First-principles data

At the r2SCAN on r2SCAN+rVV10 geometries level, a surface Hf atom (bonded to 5 O, and to 2 F of the adsorbate; 1.3 Å below the adsorbate-free surface's top heavy atom) beside reacted ClF3 (split into ClF (on O) and 2 × F (on Hf)) on clean (-111) face of HfO2 in the monoclinic phase (adsorbate coverage of 0.76 per nm²) (remark: other products may be lower) shows a ground-state partial charge on Hf from Bader analysis of 2.68 e and an atoms-in-molecules (AIM) charge on Hf with the core vacancy present and its charge counted of 2.85 e.